Computed values

| compound | symmetry | system | method | remark | activation barrier E_a for dissociating gaseous CH4 on the surface with the exchange-correlation functional employed [eV] | activation energy for CH4* dissociation (this run's DFT functional) [eV] | E_TS for CH4 dissociation with this run's functional [eV] |
|---|---|---|---|---|---|---|---|
| YCrO3 | Pnma | (121) surface | r2SCAN | on (121), C next to Cr, H to Cr and O | 0.54 | 0.74 | 0.54 |